Computed values

DFT (r2SCAN) gives ZrRhPd [Cm] a reflectivity at 450 nm of 51 %, a reflectivity at 550 nm of 51 %, a reflectivity at 633 nm of 54 % and a reflectivity at 650 nm of 54 %.